DFT results

RuCl₂(ads) → RuCl(ads) + Cl(ads) on the Ru(0001) surface | harmonic transition-state theory on RPBE//rev-vdW-DF2 | log10 of the forward rate constant in s⁻¹ at 200 °C: 8.6 | log10 of the forward rate constant in s⁻¹ at 300 °C: 9.3 | log10 of the forward rate constant in s⁻¹ at 400 °C: 9.8 | log10 of the reverse rate coefficient in s⁻¹ per surface site at 300 °C, for unit coverages of the reacting species: 4.8